r2SCAN gives rhombohedral Ni<sub>3</sub>Ca<sub>6</sub>LiO<sub>12</sub> (space group R32) a bulk modulus of 133 GPa. r²SCAN+rVV10 predicts that the (120) surface plane of orthorhombic NiTe<sub>2</sub> (nickel ditelluride) (space group Pnnm) (spin polarisation off) has a surface energy of 0.40 J/m2. r2SCAN predicts that the monoclinic Cr<sub>16</sub>NiBeCd<sub>6</sub>S<sub>32</sub> (310) surface (space group Cm) (remark: may be polar) has a surface energy of 0.93 J/m2. r2SCAN predicts that Ti9Mo3Al4 (space group P4/mmm) has a density of 5.31 g/cm³, an energy above competing phases of 26 meV/atom, a cohesive energy of 4.91 eV/atom and a states at Fermi level of 0.71 per eV per atom. r²SCAN+rVV10 predicts that trigonal MgSb<sub>5</sub> (space group P-3m1) has a formation energy of -0.11 eV/atom. r²SCAN+U predicts that rhombohedral Tc<sub>4</sub>MoW<sub>3</sub>Cu<sub>8</sub>O<sub>24</sub> (space group R-3) has a gain of a non-collinear order over the lowest collinear one of 0.0 meV per magnetic atom, a gain of a non-collinear order with the crystal held of 0.7 meV per magnetic atom, a gain of a non-coplanar order over the lowest flat or collinear one of 0.0 meV per magnetic atom, a gain of the lowest order found, collinear or not, over the try's own of 5.5 meV per magnetic atom, a net moment per magnetic atom with spins free to turn of 0.00 μB and a magnetisation with spins free to turn of 0.00 T. r2SCAN gives LaTaReO6 (space group P-4n2) a volume of 13.4 Å³/atom. r2SCAN gives HfCrSn2 (space group Immm) (remark: the magnetic order is undecided) a largest atomic moment of 2.89 μB, a magnetisation of 0.17 T and a size of the spin polarisation at Fermi level of 23 %. r²SCAN+U+rVV10 gives monoclinic CoCu<sub>2</sub>SbO<sub>5</sub> (space group C2/c) (remark: the magnetic order is undecided) a magnetic moment of 0.00 μB/atom. r2SCAN gives orthorhombic TaTiTbN<sub>4</sub> (space group Pnma) a volume of 12.3 Å³/atom. r²SCAN+rVV10 predicts that orthorhombic MgGeAs<sub>2</sub> (magnesium germanium arsenide) (space group P2<sub>1</sub>2<sub>1</sub>2<sub>1</sub>) has a magnetic moment of 0.00 μB/atom. r2SCAN predicts that orthorhombic Be<sub>2</sub>Cu<sub>2</sub>O<sub>5</sub> (space group Pca2<sub>1</sub>) has a largest atomic moment of 0.47 μB, a magnetisation of 0.03 T and a size of the spin polarisation at Fermi level of 3 %. HSE06 predicts that BiPaO4 (space group I41/amd) has a Young's modulus in HSE06 of 169 GPa, a shear modulus in HSE06 of 62 GPa, a bulk modulus in HSE06 of 203 GPa and an acoustic impedance of 54.4 MRayl. GW (G₀W₀@r²SCAN) gives monoclinic Ta<sub>3</sub>BiO<sub>9</sub> (space group P2<sub>1</sub>/m) a calculated band gap of 4.56 eV. r2SCAN gives Be$_4$HgZnP$_4$ (space group P$\bar{4}$m2) a magnetic moment of 0.00 μB/atom. r2SCAN predicts that orthorhombic TiSr<sub>2</sub>O<sub>3</sub> (space group Immm) has a shear modulus of 66 GPa and a Young's modulus of 163 GPa.